At the PET-OMat-S+D3(BJ) (machine-learned potential) level, neutral antisite sulfur on the selenium sublattice (S_{Se}) (site 3 of 3) in HgZnSSe [Cm] (48-atom cell, from the pure elements) shows a defect formation energy of -0.30 eV.

At the DFT-PBEsol level, Ag2CdPbTe4 [Fmm2] shows a volume of 33.6 Å³ per atom.

According to DFT-HSE06, WMn2Ga(110) surface [P4/mmm] (8.4 Å film) has a density of states within about 0.2 eV of the Fermi level of 0.395 states/eV per atom, a spin polarisation near the Fermi level of 3.02 % and a largest spin moment on one atom of 3.570 μB.

According to DFT-r2SCAN, a neutral vacant magnesium site (Va_{Mg}) (next to 12 Mg) in Mg7Sc [I4/mmm] (72-atom cell) has a mean outward shift of the defect site's first shell of neighbours of -0.019 Å and a largest shift of a host atom of 0.066 Å.

At the HISS level, the (001) surface of NbCo [Pnma] (10.0 Å film) (remark: doubtful: it includes the strain energy of another functional's geometry) shows a surface energy of 2.72 J/m².

According to PET-OMAD-S (machine-learned potential), La2AgGa2(100) surface [P4/mbm] (10.6 Å film) has a surface energy of 0.97 J/m².

According to DFT-PBEsol, tantalum-site strontium (Sr_{Ta}) in γ-Ba4Ta2O9 [P63/m] (1 in 4) has a net spin moment of the cell of 3 μB and a largest spin moment on one atom of 0.877 μB.

At the PBEsol+D3(BJ) level, SrCa4S5(100) surface [C2/m] (17.5 Å film) shows an electron affinity of 3.02 eV.

According to r²SCAN+SOC, magnesium-site lithium (Li_{Mg}) in MgHf2In3 [Cmmm] (1 in 6) (remark: doubtful: it includes the strain energy of another functional's geometry) has a substitution energy of -0.19 eV.

At the DFT-PBEsol level, the (11-20) surface of NiTe (nickel monotelluride) [R3m] (10.3 Å film) shows a calculated band gap of 0.00 eV.

According to DFT-PBEsol, selenium-site phosphorus (P_{Se}) in Cd3Zn3S4Se2 [P-4m2] (1 in 4) (remark: doubtful) has a net spin moment of the cell of 0.093 μB and a largest spin moment on one atom of 0.019 μB.

At the DFT-HSE06 level, oxygen-site arsenic (As_{O}) in MgSeO4 (magnesium selenate) [I-4] (1 in 16) shows a lattice constant a of 5.455 Å, a lattice constant c of 8.020 Å, a mean distance from the doped site to its nearest neighbour of 2.411 Å and a change in volume per atom of 3.174 %.

According to DFT-PBEsol, Rh2Sn3(11-20) surface [P63/mmc] (6.3 Å film) has a work function of 4.60 eV.

According to r²SCAN+SOC, NbSiSb(100) surface [P4/nmm] (7.3 Å film) has a surface energy of 1.70 J/m².

According to EAM (force field), Ti5Mo [P-1] has a volume of 17.4 Å³ per atom.

At the r²SCAN+rVV10 level, CsNa2H2F [Immm] shows a calculated smallest direct gap of 3.451 eV.

According to HISS+SOC, the (11-20) surface of CsTlTe [P3m1] (9.9 Å film) has a calculated smallest direct gap of 1.895 eV.

According to r²SCAN+rVV10, the (11-20) surface of ZnTe [P6422] (11.4 Å film) has an ionization potential of 5.03 eV. Experimentally, ZnTe (phase not stated) has an ionisation energy of 5.76 eV (photothreshold).

According to DFT-PBEsol, a neutral vacant aluminum site (Va_{Al}) (next to 2 Al, 4 B and 8 Ru) in Ru4Al3B2 [P4/mmm] (36-atom cell) has a density of states within about 0.4 eV of the Fermi level of 0.437 states/eV per atom.

At the r²SCAN+rVV10 level, Ti3Cu(110) surface [P4/mmm] (4.0 Å film) shows a density of states within about 0.2 eV of the Fermi level of 1.212 states/eV per atom.

At the PBEsol+DMFT level, platinum-site titanium (Ti_{Pt}) in L12-ordered CoPt3 (1 in 24) shows a largest lasting moment of a d shell in the paramagnet of 1.709 μB and a largest instantaneous moment of a d shell of 1.946 μB.

At the PET-OMAD-S (machine-learned potential) level, In3Ga3N3PAs2 [P1] shows an energy of formation of 0.03 eV per atom.

At the PBEsol+DMFT level, TiAl3 (titanium trialuminide) [Fmmm] shows a calculated band gap of 0.00 eV. Experimentally, TiAl3 (phase not stated) has a band gap of 0 eV (metallic, no gap).

At the DFT-PBEsol level, V4AlGa5 [P1] shows a volume of 14.3 Å³ per atom.

According to MS2, a neutral Te vacancy (site 1 of 3) in Ca4MgTe5 [R-3m] (30-atom cell) has a calculated widest gap near the Fermi level of 1.209 eV and a calculated gap between filled and empty levels of 0.706 eV.

According to r²SCANh, gallium-site iron (Fe_{Ga}) in In5Ga3As8 [P3m1] (1 in 6) has a calculated widest gap near the Fermi level of 0.575 eV, a calculated gap between filled and empty levels of 0.575 eV, a net spin moment of the cell of 5 μB and a largest spin moment on one atom of 3.781 μB.

According to DFT-r2SCAN, arsenic-site lead (Pb_{As}) in a sheet of SnAsTe3 (1 in 7) (remark: doubtful: the cells may differ in a second way, such as a distortion that only some of them made, so their differences needn't come from the stated change) has a density of states within about 0.4 eV of the Fermi level of 0.401 states/eV per atom.

According to DFT-r2SCAN, Ba4GaO(100) surface [Pmn21] (10.6 Å film) has a surface energy of 0.28 J/m².

According to mBEEF, neutral interstitial oxygen (O_{i}) in La7YCo3 [P3] (33-atom cell) has a density of states within about 0.4 eV of the Fermi level of 1.022 states/eV per atom.

At the vdW-DF2 level, iridium-site vanadium in Cu3Au-type TiIr3 (1 in 24) shows a density of states within about 0.4 eV of the Fermi level of 0.763 states/eV per atom.

At the r²SCAN+D3(BJ)-ATM level, a neutral vacant gallium site (Va_{Ga}) (site 2 of 3) in In4Ga3AlP8 [Pm] (32-atom cell, from the pure elements) shows a defect formation energy of 4.59 eV.

According to BLYP+D3, a neutral vacant phosphorus site (Va_{P}) (site 1 of 3) in Al2PAs [C2] (36-atom cell, from the pure elements) (remark: doubtful: it includes the strain energy of another functional's geometry) has a defect formation energy of 4.45 eV.